DFT results

Bi8TeSe3O2 (Pm, monoclinic); mBEEF (remark: doubtful: it includes the strain energy of another functional's geometry); formation energy -0.31 eV per atom
cubic antiperovskite Sr3SiO (Pm-3m); r2SCAN; formation energy -1.49 eV per atom
Ir12Co2Ni (I4/m); PBEsol; lattice constant a 5.965 Å; lattice constant c 11.31 Å; density 20.50 g/cm³; mean distance to the nearest neighbour 2.644 Å; shortest distance from Ir to its first shell of neighbours 2.638 Å; longest distance from Ir to its first shell of neighbours 2.711 Å
L12 TiIr3 (Pm-3m, cubic), at 2 GPa; MS-B86bl; density of states within about 0.2 eV of the Fermi level 0.654 states/eV per atom; mean Fermi velocity 4.879 10⁵ m/s
Pb4CdSe3Te2 (R-3m); r2SCAN; hole mass (harmonic mean over directions) 0.240 m_e
YbRuIn2 (Cmcm); MACE-MPA-0 (machine-learned potential); formation energy -0.30 eV per atom
PtNi7 (P-6m2), +1.2% biaxial strain in the (0001) plane; PBEsol; density of states within about 0.2 eV of the Fermi level 1.946 states/eV per atom; spin polarisation near the Fermi level -80.15 %; largest spin moment on one atom 0.719 μB; mean in-plane stress, positive in tension 4.666 GPa
LaCoAs2 (P4/nmm, tetragonal), on the lattice of LaCoSb2; PBEsol; magnetic moment 0.24 μB per atom
WTiIr2O8 (Cmm2, orthorhombic), +0.5% biaxial strain in the (100) plane; PET-OMat-S (machine-learned potential); energy relative to the unstrained cell 0.884 meV/atom; mean in-plane stress, positive in tension 2.485 GPa
SbInO3 (Cm, monoclinic); MACE-MPA-0 (machine-learned potential) (remark: without LO-TO splitting); highest zone-center phonon 632 cm⁻¹
Li2SnBr6 (P-31m, trigonal); LDA; calculated smallest direct gap 1.475 eV
In4GaSb5 (I-4, tetragonal); r2SCAN; elastic constant C44 31.35 GPa; Poisson's ratio (Hill average) 0.272; Vickers hardness (empirical estimate) 3.655 GPa; longitudinal speed of sound in a polycrystal 3.717 km/s; transverse speed of sound in a polycrystal 2.082 km/s; elastic Debye temperature 213.3 K
Ga2Al2PSb3 (P1, triclinic), P1 order with 42% unlike pairs; PET-OMAD-S+D3(BJ) (machine-learned potential); shear modulus (Hill average) 29.43 GPa; Young's modulus (Hill average) 75.92 GPa; highest zone-centre vibration of the computed cell 409.9 cm⁻¹; energy relative to the C2 order 9.251 meV/atom; Poisson's ratio (Hill average) 0.290; Vickers hardness (empirical estimate) 4.443 GPa
SrIn2SnO6 (R-3, rhombohedral), +1% biaxial strain in the (0001) plane, other dimensions held; PBEsol; energy relative to the unstrained cell 2.612 meV/atom; mean in-plane stress, positive in tension 2.975 GPa
Fe4Ni3Pt2 (Imm2); EAM (force field) (remark: without LO-TO splitting); highest zone-center phonon 278 cm⁻¹
Mg2Ge3 (Pnnm); PBEsol+D3(BJ); density of states within about 0.2 eV of the Fermi level 0.338 states/eV per atom